[r2SCAN+rVV10] α-cristobalite SiO₂(101) with 4.9 single Si-OH groups per nm², reaction O-Hf(NEtMe)3* + H2S → O-Hf(NEtMe)2(SH)* + HNEtMe (co-reactant's ligand exchange; following O-H* + Hf(NEtMe)4 → O-Hf(NEtMe)3* + HNEtMe; the grafted Hf is bonded to one O and one OH of the surface), 1.63 nm² supercell (remark: the saddle may be that of another motion): zero-point correction to the activation barrier (from the adsorbed state) = 0.05 eV, zero-point correction to the transition-state energy (relative to the separated reactants) = 0.13 eV
[RPBE] Σ87 (11 -7 2)[11-2] symmetric tilt grain boundary in bcc Mo (remark: the same calculation in r2SCAN missed its lab check): grain boundary energy = 1.981 J/m²
[DD-r2SCAN] β-SiC, B atom occupying a C lattice site neighboring a B atom occupying a C lattice site, lowest formation energy configuration for each q (remark: not checked against measurements): lowest principal value of the elastic dipole (positive if it expands the crystal) (charge -1, Fermi level at the valence band top) = 6.2 eV, middle principal value of the elastic dipole (positive if it expands the crystal) (charge -1, Fermi level at the valence band top) = 18.6 eV, highest principal value of the elastic dipole (positive if it expands the crystal) (charge -1, Fermi level at the valence band top) = 18.6 eV
[rev-vdW-DF2] dissociation of adsorbed H₂ into 2 H adatoms on Ru(0001) at a Cp coverage of 2.5 nm⁻², supercell area of 1.59 nm² (remark: not checked against measurements; an adsorbed state may be short-lived): reaction energy (each species adsorbed separately) = -1.05 eV
[ωB97X-D3(BJ)] the transition state of the gas-phase silylation Cu(P(CH3)3)Cp + SiH4 → Cu(P(CH3)3)(SiH3) + CpH, singlet path: Cu-C distance (breaking bond) = 2.14 Å, Cu-C Mayer bond order (breaking bond) = 0.79, H-Si distance (breaking bond) = 2.04 Å, H-Si Mayer bond order (breaking bond) = 0.26, Cu-Si distance (forming bond) = 2.33 Å, Cu-Si Mayer bond order (forming bond) = 0.67
[PBE0-D3(BJ)//ωB97X-D3(BJ)] gas-phase dissociative electron attachment e⁻ + SiBr(NMe2)2 → Si(NMe2)2 + Br⁻ (remark: not checked against measurements): thermochemical threshold energy at 0 K = -0.85 eV
[ωB97M-V/C-PCM//B3LYP-D4 with no outer waters] aqueous complexation reaction [Ga(H₂O)₆]³⁺ + C₅HF₆O₂⁻ = [Ga(C₅HF₆O₂)(H₂O)₄]²⁺ + 2 H₂O, ligand, in any protonation state: hexafluoroacetylacetonate (remark: the same calculation in ωB97M-V/SMD missed its lab check): log10 of the binding constant at 25 °C = 15.3
[optB88-vdW//r2SCAN+rVV10] OH-terminated amorphous HfO₂ (6.7 OH nm⁻²), inhibitor layer of diethyl disulfide (bound by Et2S2 → Et2S2*), surface cell area 1.19 nm² (remark: r2SCAN+rVV10 missed its lab check on layers' densities and losses; one more molecule would fit; one patch of a glass that a learned potential made; this layer may not form): reaction energy per added molecule (from 0 to 0.8 per nm²) = -1.36 eV, reaction energy per added molecule (from 0.8 to 1.7 per nm²) = -0.76 eV